compound  symmetry  theory  energy of formation [eV/atom]
BaPb2S3  Immm  r²SCAN+rVV10  -1.25
AsCl2F6K3  C2/m  r2SCAN meta-GGA  -2.45